Relaxed structures from a DFT study of the etch step *Hf + *NH2 + HF(g) + NH3(g) → *Hf-F + NH3(g) + NH3(g) (HF turning NH2 into NH3, with NH3 as the proton's relay) on aminated monoclinic HfO2(001), with 3.8 bridging NH2 and 3.8 bridging OH per nm²

They can include metastable forms and reference structures, such as a clean host or a free molecule. Learned potentials proposed many of the starting structures, and made any amorphous part.

A slab (FH22Hf32N7O64), relaxed in r2SCAN+rVV10 with the first 40 atoms held:
126
Lattice="10.179 0 0 0 10.3684 0 0 0 27.5" pbc="T T F"
H 9.373 1.047 6
H 4.284 1.05 6.001
H 4.287 6.232 6
H 9.374 6.232 6.001
H 3.098 2.048 6.49
H 8.188 2.046 6.488
H 3.101 7.231 6.486
H 8.187 7.23 6.488
N 3.767 1.36 6.815
N 8.857 1.359 6.814
N 3.769 6.543 6.813
N 8.856 6.543 6.815
O 4.429 3.962 7.258
O 9.518 3.962 7.258
O 4.428 9.146 7.258
O 9.518 9.146 7.258
H 0.518 0.019 7.366
H 5.608 0.019 7.365
H 0.519 5.203 7.365
H 5.607 5.203 7.37
O 1.145 0.739 7.639
O 6.234 0.739 7.64
O 1.146 5.925 7.638
O 6.234 5.923 7.642
Hf 2.993 4.974 8.156
Hf 8.082 4.974 8.157
Hf 2.992 10.159 8.157
Hf 8.082 10.158 8.157
Hf 5.071 2.413 8.383
Hf 10.161 2.412 8.382
Hf 5.071 7.597 8.383
Hf 10.16 7.596 8.383
O 1.775 3.385 8.637
O 6.864 3.384 8.637
O 1.775 8.568 8.637
O 6.864 8.569 8.637
O 3.574 1.24 9.471
O 8.664 1.239 9.47
O 3.574 6.424 9.47
O 8.663 6.423 9.471
O 4.037 3.898 9.776
O 9.129 3.897 9.772
O 4.038 9.081 9.776
O 9.127 9.081 9.776
O 0.784 1.687 10.323
O 5.874 1.686 10.326
O 0.785 6.871 10.323
O 5.873 6.872 10.326
Hf 2.462 2.777 10.656
Hf 7.555 2.775 10.656
Hf 2.464 7.96 10.658
Hf 7.552 7.96 10.657
Hf 4.699 0.223 11.111
Hf 9.787 0.225 11.11
Hf 4.696 5.409 11.111
Hf 9.788 5.407 11.109
O 1.316 4.295 11.376
O 6.405 4.296 11.369
O 1.318 9.48 11.372
O 6.407 9.478 11.377
O 3.128 1.334 12.046
O 8.217 1.332 12.047
O 3.129 6.519 12.047
O 8.216 6.518 12.048
O 3.62 3.843 12.336
O 8.715 3.84 12.322
O 3.626 9.024 12.338
O 8.713 9.028 12.337
O 0.348 0.881 13.004
O 5.43 0.872 13.013
O 0.345 6.065 13.007
O 5.433 6.06 13.013
Hf 7.147 4.949 13.261
Hf 2.057 4.954 13.274
Hf 2.056 10.133 13.271
Hf 7.144 10.132 13.276
Hf 4.277 2.398 13.719
Hf 9.379 2.403 13.721
Hf 4.293 7.587 13.728
Hf 9.378 7.591 13.721
O 5.968 3.473 14.034
O 0.89 8.657 14.041
O 0.881 3.491 14.054
O 5.986 8.652 14.05
O 2.703 1.278 14.612
O 7.793 1.283 14.612
O 2.72 6.462 14.615
O 7.804 6.463 14.617
O 3.183 3.937 14.915
O 8.265 3.947 14.873
O 3.187 9.121 14.908
O 8.28 9.13 14.92
O 4.967 1.807 15.733
O 10.057 1.806 15.732
O 10.059 6.976 15.735
O 4.978 6.991 15.768
Hf 1.664 2.767 16.004
Hf 6.755 2.759 15.967
Hf 1.679 7.942 15.989
Hf 6.778 7.94 16.007
Hf 3.744 0.215 16.228
Hf 8.827 0.236 16.246
Hf 3.758 5.393 16.241
Hf 8.839 5.399 16.211
O 0.488 4.448 16.745
O 5.619 4.422 16.731
O 0.51 9.628 16.696
O 5.61 9.637 16.695
H 1.12 5.161 17.024
H 1.13 10.341 16.997
H 6.221 10.358 16.998
O 2.315 1.231 17.138
O 7.389 1.265 17.14
H 6.243 5.088 17.108
O 2.316 6.408 17.134
O 7.456 6.409 17.157
F 8.047 3.807 17.346
N 2.97 3.831 17.573
N 2.974 9.009 17.56
N 8.056 9.027 17.579
H 3.632 3.138 17.902
H 3.64 8.318 17.884
H 8.724 8.343 17.914
H 2.45 4.14 18.386
H 2.456 9.316 18.375
H 7.531 9.337 18.389
